Calculations on the (100) surface of Sc4Ir7Ge6 in Im-3m (ending in Sc4Ir2 over Ge and, on the other side, ending in Ge over Ir5Ge4) with DFT (r2SCAN) yield an avg. surface energy γ_s of 2.10 J m⁻² and a mean tensile surface stress τ (in-plane average) of 2.3 N/m.
With r2SCAN+rVV10, we obtain for a neutral antimony vacancy defect in chalcostibite copper antimony disulphide in Pnma (Sb-rich limit) a defect formation energy (no ionic relaxation) of 2.32 eV.
Calculations on magnesium dissolved at low concentration in hexagonal yttrium disilicide with DFT (r2SCAN) (remark: it replaces Si; with a chemical potential of 0.0 eV for the replaced atom) yield an enthalpy of dissolution of the solute from its elemental form of 0.10 eV.
Calculations on the (001) surface of Sr4Mg3Ag in P4/mmm (ending in half a plane of Ag over Sr) with DFT (r2SCAN) yield a WF of 3.31 eV.
With r2SCAN+rVV10 with HSE06 band edges, we obtain for Mo on Bi's site in BiF5 in I4/m (in equilibrium with the phases into which the crystal would decompose) (remark: further charges may be stable) a formation energy at the VBM for charge state +1 of -1.49 eV.
Calculations on a chlorine vacancy defect in cubic caesium hexachlorogermanate in Fm-3m with r2SCAN+rVV10 with HSE06 band edges yield a ZPL for capture of a valence-band hole (initial charge state 0) of 2.53 eV, an E_rel (h⁺ capture at q = 0) of 1.26 eV, an average phonon energy ⟨ħω⟩ for hole trapping at a defect of charge 0 of 26 meV, a lower-bound estimate of the Huang–Rhys parameter S for hole trapping in charge state 0 of 47.6, a classical nonradiative hole-trapping barrier (defect charge 0 before capture) of 0.32 eV and a luminescence peak if a centre of charge 0 captures a hole radiatively of 1.27 eV.
With DFT (r2SCAN), we obtain for the (211) quadruple perovskite CaPd3V4O12 surface (O termination above CaV (out of CaPdV2), O, O and O and, on the other side, O termination above PdV (out of CaPdV2) and O) an avg. surface energy γ_s of 0.84 J m⁻² and a mean tensile surface stress τ (in-plane average) of -0.8 N/m.
Calculations on the (010) orthorhombic CeNi4Si surface in Cmmm (CeSi termination above Ni and, on the other side, Ni termination above 2 Ni) with DFT (r2SCAN) yield an avg. surface energy γ_s of 1.82 J m⁻² and a mean tensile surface stress τ (in-plane average) of 1.1 N/m.
With DFT (r2SCAN), we obtain for the (001) surface of Mg4NiPt3 in I4/mmm (ending in half a plane of Pt over 2 Mg) a WF of 4.14 eV.
Calculations on the (001) surface of KTb2CuS4 in Cmcm (ending in KCuS over S, from the bulk band edges) with hybrid DFT (HSE06) (remark: 4f levels left out) yield an ionisation energy of 5.03 eV.
With PBE0, we obtain for an iron dopant on a gallium site neighboring a sulfur dopant on an oxygen site in monoclinic gallia (remark: Fe_Ga–S_O(+5) may not be converged; the host may rearrange around Fe_Ga–S_O(+5); S_O(+4) may not be converged; the host may rearrange around S_O(+4)) a pair binding energy for Fe_Ga⁺ + S_O⁴⁺ → (Fe_Ga-S_O)⁵⁺ (> 0 is attractive) of 0.25 eV.
Calculations on the (111) orthorhombic gadolinium copper oxide surface in Cmce (2 O termination above 2 Gd, from the bulk band edges) with hybrid DFT (HSE06) yield a CBM depth below vacuum of 3.46 eV.